Crystal	Case	Functional	Remark	Initial-state O 1s binding-energy shift (relative to its element's mean in the defect-free film) [eV]	Initial-state O 1s binding-energy shift (relative to the same atom without the defect) [eV]
a-InGaZnO4 cooled at a rate of 270 × 10¹² K/s	O atom (bonded to 2 In and 2 Zn; 3.82 Å from the defect) at interstitial H (charge +1; as a hydroxyl; nearest metals Ga at 2.5 Å, In at 2.7 Å, Zn at 3.0 Å, In at 3.2 Å and Ga at 3.6 Å)	r2SCAN	not checked against measurements; a learned potential made the glass; without the cell's charged background, about 0.2 eV higher per unit of positive charge; with the core hole its sign may differ	0.38	0.34